Calculated properties

* AlF4Pb2 [I4/mmm, tetragonal]: r²SCAN volume 16.7 Å³ per atom
* full-Heusler Ni2SnZr: PBE bulk modulus 148 GPa